DFT results

Crystal; Space group; Case; Functional; Remark; Computed energy band gap [eV]
monoclinic AgAuS; C2/c; -; TASK; -; 1.01
Ir2Pd2CoNi3Si4; Fmm2; +2.25% shear strain between [010] and [100]; HSE06; -; 0.00
cubic MnFeRhGe; F-43m; -0.8% biaxial strain in the (111) plane; PBEsol+DMFT; -; 0.00
monoclinic InSbTe2; C2/m; at 1 GPa; SCAN0; -; 1.19
monoclinic C2N4O4S3; C2/c; -; mBEEF; -; 2.05
orthorhombic Sr2CaCl6; Immm; -; TASK; -; 7.19
orthorhombic Ag2GeSSe2; Cmc21; +2.4% biaxial strain in the (001) plane, other dimensions held; HSE06; -; 1.17
rhombohedral ordered Ge1.5Si1.5N4; R3; -3% uniaxial strain along [0001]; LC-ωPBE; doubtful: the step to a band edge, which was taken from another method's bands, may not hold here; 10.47